First-principles data

(111)-oriented aluminum with 7.3 × 10¹⁴ bromine atoms/cm² added to its bare surface, recoil ejection of AlBr2 from the surface, AlBr2 launched as a whole along the outward normal, its Al having 2 bonds to surface Br and lying 1.27 Å below the outermost atom, 0.83 nm² surface cell, T = 0 K / r²SCAN molecular dynamics (remark: not checked against measurements) / outward translational energy of desorbed AlBr3 (estimated, 3.434 eV recoil): 0.02 eV / outward translational energy of desorbed AlBr3 (estimated, 3.623 eV recoil): 0.06 eV / outward translational energy of desorbed AlBr3 (estimated, 3.891 eV recoil): 0.11 eV / outward translational energy of desorbed AlBr3 (estimated, 4.105 eV recoil): 0.15 eV / outward translational energy of desorbed AlBr3 (estimated, 4.38 eV recoil): 0.32 eV / outward translational energy of desorbed AlBr3 (estimated, 4.725 eV recoil): 0.62 eV